Simulation summary

When ordered GeS0.5Te0.5 [Pm, No. 6] is calculated with rev-vdW-DF2, the formation energy is -0.16 eV/atom.

When Hf2YN3 [P-3m1, No. 164] is calculated with PBEsol, the formation energy is -1.99 eV/atom.

We ran MACE-MPA-0 (machine-learned potential) on PbPtPdYb [P4/mmm, No. 123] (3 + 3 superlattice) and found that its formation energy is -0.53 eV/atom.

When ordered Na0.5Li0.5BC [P-6m2, No. 187] (4 + 4 superlattice) is calculated with r2SCAN, the formation energy is -0.33 eV/atom.

When cubic perovskite SnPbO3 is calculated with PBEsol, the formation energy is -1.46 eV/atom.

We ran r2SCAN on Cd3Zn3Se2Te4 [Pm] and found that its formation energy is -0.61 eV/atom.

When PtTaSe4 [P-3m1, No. 164] (1 + 1 superlattice) is calculated with optB88-vdW, the formation energy is -0.54 eV/atom.

We ran HSE06 on antiperovskite SnCa3O and found that its formation energy is -1.68 eV/atom.

When Ca2Mg2TaNbN6 [C2] (1 + 1 superlattice) is calculated with HSE06, the formation energy is -1.18 eV/atom.

We ran BEEF-vdW on VZrTe4 [P-3m1, No. 164] (1 + 1 superlattice) and found that its formation energy is -0.56 eV/atom.

We ran LDA on scheelite-type BaWO4 [I41/a] (remark: doubtful: it includes the strain energy of another functional's geometry) and found that its formation energy is -3.00 eV/atom. As measured, it has a formation enthalpy of -1703 kJ/mol, or -2.942 eV/atom (298 K).

When rocksalt PbSe [Fm-3m, No. 225] is calculated with r2SCAN, the formation energy is -0.68 eV/atom. Experimentally, it has a formation enthalpy of -102.93 kJ/mol.

When Cu2RhCoTi2 [Amm2, No. 38] (1 + 1 superlattice) is calculated with vdW-DF2 (remark: doubtful: it includes the strain energy of another functional's geometry), the formation energy is -0.31 eV/atom.

When In3AgSbAsSe2 [Pmm2, No. 25] (1 + 1 superlattice) is calculated with LDA (remark: doubtful: it includes the strain energy of another functional's geometry), the formation energy is -0.21 eV/atom.

When fluorite-type NiSi2 is calculated with HSE06, the formation energy is -0.35 eV/atom. Measurements on it find a formation enthalpy of -20.7 kcal/mol (CaF2 type).

When Bi2Sc3Te [P-3m1, No. 164] is calculated with vdW-DF3-opt1 (remark: doubtful: it includes the strain energy of another functional's geometry), the formation energy is -0.91 eV/atom.

We ran PET-OMAD-S (machine-learned potential) on ordered MgCd2Al0.5Ga0.5 [Amm2, No. 38] (1 + 1 superlattice) and found that its formation energy is -0.03 eV/atom.

When Ni2ZrSi2 [I4/mmm, No. 139] is calculated with PBEsol, the formation energy is -0.90 eV/atom.

When MgCaCs2Sb2 [P-4m2, No. 115] is calculated with r2SCAN, the formation energy is -0.87 eV/atom.

We ran optB86b-vdW on CdHgOTe [I212121] (1 + 1 superlattice) (remark: doubtful: it includes the strain energy of another functional's geometry) and found that its formation energy is -0.41 eV/atom.

We ran PET-MAD-S 1.6 (machine-learned potential) on Ru3WTi2Ta2 [P4mm, No. 99] (2 + 2 superlattice) and found that its formation energy is -0.50 eV/atom.

When YLaC4 [P4/mmm, No. 123] (1 + 1 superlattice) is calculated with RPA@r2SCAN (remark: doubtful: it includes the strain energy of another functional's geometry), the formation energy is -0.28 eV/atom.

We ran TM on Cu4PbCaO6 [P21/m, No. 11] (2 + 2 superlattice) (remark: doubtful: it includes the strain energy of another functional's geometry) and found that its formation energy is -1.04 eV/atom.

We ran PBEsol on Rb2Sn2AsBi [P3m1, No. 156] and found that its formation energy is -0.30 eV/atom.

When MoCoNi2 [P4/mmm] is calculated with rSCAN (remark: doubtful: it includes the strain energy of another functional's geometry), the formation energy is 0.13 eV/atom.

We ran r2SCAN on BiInMnZr6 [P-6, No. 174] and found that its formation energy is -0.25 eV/atom.

We ran PET-OMat-S (machine-learned potential) on SrCaMg2Cu4 [P4/mmm] (2 + 2 superlattice) and found that its formation energy is -0.03 eV/atom.

When ordered ZnS0.5Se0.25Te0.25 [I-4, No. 82] is calculated with HSE06, the formation energy is -0.81 eV/atom.

When tetragonal BaO2 is calculated with RPA@r2SCAN, the formation energy is -2.15 eV/atom. As measured, BaO2 (I4/mmm) has a formation enthalpy of -634.3 kJ/mol (single crystal, 298 K).

We ran LDA on RhIrMoTa [Pmmm, No. 47] (remark: doubtful: it includes the strain energy of another functional's geometry) and found that its formation energy is -0.41 eV/atom.

We ran MS-B86bl on Ni4CoNb [F-43m, No. 216] (remark: doubtful: it includes the strain energy of another functional's geometry) and found that its formation energy is -0.20 eV/atom.

We ran r2SCAN on GaCuZr [P63/mmc, No. 194] and found that its formation energy is -0.49 eV/atom.